DFT results

Mg2MnCl6, neutral Mn-on-Mg antisite defect in a sheet, 27 atoms per supercell | HSE06 | theoretical widest DOS gap near the Fermi level EF 5.027 eV | theoretical HOMO-LUMO energy gap ΔEHL 5.027 eV | total spin magnetic moment of the cell 20 μB | largest local spin magnetic moment μ_spin 4.621 μB
Pd3Ni2(110) in C2/c, 8.2 Å thick film | r²SCAN | surface energy γ 1.77 J/m^2